{"formula": "PaRh2Pt", "sg": "No. 123", "xc": "r2SCAN", "enthalpy of formation [eV/atom]": -1.04}
{"formula": "Cs2RuO2F4", "sg": "No. 12", "xc": "r2SCAN", "Vzz(F) [×10²¹ V/m²]": 16.0, "electric field gradient asymmetry η at the fluorine nucleus": 0.12}